Calculated properties

| Formula | Symmetry | System | Theory | Remark | F 1s core-level shift with respect to F_O in the +1 charge state [eV] | F 1s initial-state CLS vs. F_O (q = +1) [eV] | Final-state contribution to the F 1s core-level shift relative to F on the O site in charge state +1 [eV] |
|---|---|---|---|---|---|---|---|
| alpha-Al2O3 | R-3c | F on O's site next to N on O's site, charge 0, atom: F with 4 Al at 1.87 to 2.26 Å, part of the defect | r2SCAN ΔSCF | such values missed their lab check, which had only other elements | -0.67 | -0.70 | 0.03 |